DFT results

crystal, symmetry, theory, energy offset between the first and second valence bands [eV]
Ag2ZrTeO6, Fm-3m, r2SCAN meta-GGA, 0.00
FrTl4Br5 (francium thallium bromide), Immm, r²SCAN+rVV10, 0.21
CaPb2SnS4 (calcium lead tin sulfide), P2/m, r²SCAN+rVV10, 2.39
RbTmSnI6 (rubidium thulium tin iodide), P312, r²SCAN+rVV10, 0.65
NaOCN, R3m, r2SCAN meta-GGA, 0.00
BaZrSe2S, P4/mmm, r²SCAN+rVV10, 0.00
C6H14Cl4N4, Pnnm, r²SCAN+rVV10, 0.00
BiZrO4 (bismuth zirconium oxide), P-1, r2SCAN meta-GGA, 0.10
Tl3Sc(BO3)2, P-3m1, r2SCAN meta-GGA, 0.27
RbAgHCl3, C2/m, r²SCAN+rVV10, 0.18
MgRhF5 (magnesium rhodium fluoride), C2/c, r2SCAN meta-GGA, 0.02
Mg4Zn3Sb2O12, C2/c, r2SCAN meta-GGA, 0.00